DFT results

Task: estimate the DFT-r2SCAN result for Al1 B1 P2 in P3m1 (biaxially strained by -1% in the (0001) plane).
Answer: strain perpendicular to the (0001) plane 0.294 %

Q: What does PET-OMat-S+D3(BJ) (machine-learned potential) give for ordered Cd0.5Hg0.5Br2 in P-4m2?
A: The cell volume per atom is 33.1 Å3/atom.

Q: What does MACE-MPA-0+D3(BJ) (machine-learned potential) give for Mg2 N2 Sr1 in P-3m1 (biaxially strained by -1.2% in the (0001) plane)?
A: The ΔE vs. the undeformed cell is 2.860 meV atom⁻¹ and the direction-averaged in-plane stress σip (positive for tension) is -2.764 GPa.

Task: estimate the DFT-r2SCAN result for B3 P4 Sc1 in Amm2.
Answer: density of states within about 0.4 eV of the Fermi energy 0.195 states/eV per atom

Task: estimate the rev-vdW-DF2 result for Cd1 S1 Se1 Sn1 in P-6m2 (under 4 GPa pressure).
Answer: density of states within about 0.2 eV of the Fermi energy 0.348 states/eV per atom

Task: estimate the rVV10 result for sudovikovite (PtSe2).
Answer: bulk elastic modulus 54 GPa

Task: estimate the DFT-r2SCAN result for Zn3SSeTe in P3m1.
Answer: isotropic shear modulus μ (Hill approximation) 29.12 GPa, E_VRH 75.47 GPa, C11 102.3 GPa, C12 44.51 GPa and C13 35.07 GPa

Q: What does DFT-PBEsol give for Hg6 Se1 Te6 Zn1 in R3m?
A: The formation energy per atom is -0.17 eV/atom.

Q: What does DFT-PBE give for Ba2 O6 Sn1 Ti1 in P4/mmm (remark: doubtful: it includes the strain energy of another functional's geometry)?
A: The formation energy per atom is -2.60 eV/atom.

Q: What does DFT-r2SCAN give for GeZrCSn in P3m1?
A: The density of states within about 0.2 eV of the Fermi energy is 0.542 states/eV per atom.

Task: estimate the DFT-PBE result for CuPt-ordered GaP0.5As0.5.
Answer: cell volume per atom 22.2 Å3/atom

Q: What does MACE-MPA-0 (machine-learned potential) give for Ga1 In1 O3 in R3c ([0001] axis strained uniaxially by +4.5%) (remark: without LO-TO splitting)?
A: The highest-frequency Γ mode without LO–TO splitting is 588 cm-1.